First-principles data

formula, symmetry, system, theory, remark, result
TiSn2, Fddd, "neutral Ti vacancy, 36-atom cell", N12, -, density of states within about 0.4 eV of the Fermi level 0.784 states/eV per atom
orthorhombic CaFeO3 (100), -, 10.5 Å thin film, mBEEF, -, magnetic moment 0.80 μB/atom
Fe2CoPt3, P4/mmm, "Ni substituting for Co, 25% Ni", r2SCAN+rVV10, -, density of states within about 0.4 eV of the Fermi level 0.679 states/eV per atom; spin polarisation near the Fermi level -56.46 %; net spin moment of the cell 37.1 μB; largest spin moment on one atom 3.292 μB
In3PdRu2Sc3 (10-10), P-62m, 13.2 Å thin film, DFT-PBEsol, -, work function 3.87 eV
ordered In0.25Ga0.75Se, P2/m, -, PBEsol+D3(BJ), -, hole mass (harmonic mean over directions) 0.254 m_e
Fe4GaGeMn2, Amm2, -, MS-PBEl, doubtful: it includes the strain energy of another functional's geometry, formation energy -0.13 eV/atom
AuNiPt4, P4/mmm, -, r2SCAN+rVV10, -, theoretical band gap 0.00 eV
CoNi3Cu2, P4mm, -, GAM, -, density of states within about 0.2 eV of the Fermi level 1.173 states/eV per atom; spin polarisation near the Fermi level -75.60 %; largest spin moment on one atom 1.863 μB
Al4HfMn2, I4/mmm, -, MACE-MPA-0 (machine-learned potential), -, volume 15.0 Å³/atom
Al8Hf2Ir, P4/mmm, "neutral C interstitial (C_i), 33-atom supercell, referenced to the pure elements", DFT-r2SCAN, -, formation energy 0.61 eV
Ga6SSe3Te2, Cm, -, PBEsol+D3(BJ), -, theoretical band gap 1.17 eV
Ge2MnPdSr, I-4m2, "neutral Mn antisite on the Pd site (Mn_Pd), supercell of 25 atoms", PBEsol+DMFT, -, largest lasting moment of a d shell in the paramagnet 3.414 μB; largest instantaneous moment of a d shell 3.587 μB
As2Ga3P, C2221, "neutral As antisite on the P site (As_P), 24-atom supercell, referenced to the pure elements", DFT-HSE06, doubtful: it includes the strain energy of another functional's geometry, formation energy 0.14 eV
ordered Rb0.5Li0.5Cl, Cmcm, -, PET-OMat-S+D3(BJ) (machine-learned potential), -, formation energy -2.15 eV/atom
Ti5MnRh4, P4/mmm, -, PET-OMat-S (machine-learned potential), -, bulk modulus 181 GPa
Ge6MoNb2 (001), C222, 20.1 Å thin film, DFT-r2SCAN, -, work function 4.16 eV
Y6Zn5Sn, Immm, "neutral Y vacancy (next to 2 Sn, 6 Y and 6 Zn), 24-atom cell, from the pure elements", DFT-HSE06, doubtful: it includes the strain energy of another functional's geometry, formation energy 1.81 eV
C3NNb6, R3, "C-site B (B_C) (site 1 of 3), substituted fraction x = 1/12", DFT-r2SCAN, -, density of states within about 0.4 eV of the Fermi level 0.426 states/eV per atom
Nb5Ru3, Cmmm, -, DFT-r2SCAN, -, volume 16.2 Å³/atom
Ga2La3Rh4 (010), C2/m, 8.4 Å thin film, DFT-PBEsol, -, work function 3.36 eV
FeRh2Se4, P-1, "Fe-site Al (Al_Fe), substituted fraction x = 1/4", r2SCAN+rVV10, "doubtful: the moment doesn't fit the electron count, so bands are partly filled on this k-mesh", net spin moment of the cell 3.478 μB; largest spin moment on one atom 3.264 μB
ordered Cd0.75Hg0.25S0.75Se0.25 (010), Cm, 6.3 Å thin film, vdW-DF2, doubtful: it includes the strain energy of another functional's geometry, surface energy 0.36 J/m2
ordered InP0.4Sb0.6 (010), Immm, 8.7 Å thin film, DFT-HSE06, -, density of states within about 0.2 eV of the Fermi level 0.482 states/eV per atom
VCrFe5, I4mm, -, DFT-PBEsol, -, density 8.133 g/cm³; mean distance to the nearest neighbour 2.416 Å; mean distance from Cr to its 8 nearest neighbours 2.447 Å; mean distance from V to its 8 nearest neighbours 2.455 Å
Bi3Mg4, I-43d, "neutral Mg vacancy (V_Mg), supercell of 28 atoms", DFT-r2SCAN, -, density of states within about 0.4 eV of the Fermi level 0.541 states/eV per atom
La4Sn3, I-43d, "Ca substituting for La, 12.5% Ca", optB88-vdW, -, density of states within about 0.4 eV of the Fermi level 0.758 states/eV per atom
Co2Ni3Pt2, C2/m, -, DFT-PBEsol, -, density of states within about 0.2 eV of the Fermi level 1.055 states/eV per atom; spin polarisation near the Fermi level -67.01 %; shear modulus (Hill average) 108.8 GPa; Young's modulus (Hill average) 284.4 GPa; largest spin moment on one atom 1.815 μB; Poisson's ratio (Hill average) 0.306
Fe2CoNi3, P-3m1, "(11-20) surface, 7.4 Å film", DFT-r2SCAN, -, theoretical band gap 0.00 eV
Cu2MnO5, C2/m, -, DFT-PBEsol, -, density of states within about 0.4 eV of the Fermi level 0.527 states/eV per atom
ordered Bi2SSe0.5Te1.5, Imm2, -, DFT-r2SCAN, -, volume 31.1 Å³/atom
Rh5Zn (101), P4/mmm, 13.1 Å thin film, DFT-r2SCAN, -, theoretical band gap 0.00 eV
BaGa2Se4, Cccm, "Se-site S (S_Se) (site 1 of 2), substituted fraction x = 1/16", DFT-r2SCAN, -, substitution energy -0.20 eV